WC gives substitutional selenium on the tellurium site (Se_Te) in tetragonal AuCo2Te4 [I41/amd] (1 of 16 replaced) a DOS near E_F (about ±0.4 eV) of 0.498 states/eV per atom. r²SCAN gives a neutral vacant strontium site (Vac_Sr) in tetragonal Ge2RhRuSr2 [P-4m2] (supercell size: 24 atoms) a DOS near E_F (about ±0.4 eV) of 0.425 states/eV per atom. HSE predicts that Au substituting for Pd in BaPdRhGe2 [I-4m2] (1 in 5) has a DOS near E_F (about ±0.4 eV) of 0.513 states/eV per atom. WC gives triclinic CO5Ti4 [P-1] a DOS near E_F (about ±0.4 eV) of 0.392 states/eV per atom. HSE predicts that a neutral vacant lanthanum site (Vac_La) (next to 3 Pd) in tetragonal La8Pd5Pt [I-4] (supercell size: 28 atoms) has a DOS near E_F (about ±0.4 eV) of 0.713 states/eV per atom. HSE03 predicts that substitutional scandium on the titanium site (Sc_Ti) (site 2 of 2) in orthorhombic ordered Zr0.4Ti0.6C [Immm] (1 of 15 replaced) has a DOS near E_F (about ±0.4 eV) of 0.128 states/eV per atom. GGA-PBEsol predicts that a neutral vacant nitrogen site (Vac_N) (next to 1 Mo, 4 Ti and 1 Zr) in triclinic MoN7Ti4Zr2 [P-1] (supercell size: 42 atoms) (remark: doubtful: this method may have relaxed the cell to another structure than the given one) has a DOS near E_F (about ±0.4 eV) of 0.428 states/eV per atom. GGA-PBEsol gives substitutional phosphorus on the bismuth site (P_Bi) in trigonal AsBi2Zr6 [P31m] (1 of 6 replaced) a DOS near E_F (about ±0.4 eV) of 0.780 states/eV per atom. r²SCAN predicts that substitutional bromine on the selenium site (Br_Se) (site 1 of 6) in monoclinic SSe3TaW [Cm] (1 of 12 replaced) has a DOS near E_F (about ±0.4 eV) of 0.230 states/eV per atom. HSEsol predicts that a neutral vacant rubidium site (Vac_Rb) in tetragonal F5NaNbORb2 [I4mm] (supercell size: 30 atoms) (remark: doubtful: the average over energy may be far from the value at the Fermi level itself, and can even change the other way) has a DOS near E_F (about ±0.4 eV) of 0.285 states/eV per atom. HSE gives substitutional gold on the copper site (Au_Cu) in cubic Co4CuTa [F-43m] (1 of 4 replaced) a DOS near E_F (about ±0.4 eV) of 0.391 states/eV per atom, a spin polarisation near the Fermi level of -12.23 %, a total magnetic moment per cell of 25.57 μB and a maximum local spin moment of 2.023 μB. r²SCAN predicts that monoclinic ordered Hf0.125Ti0.875N [C2/m] has a DOS near E_F (about ±0.4 eV) of 0.414 states/eV per atom.